Simulation summary

Mo4SiCN2 (space group Pmm2)
functional: GGA-PBEsol
volume: 11.2 Å3/atom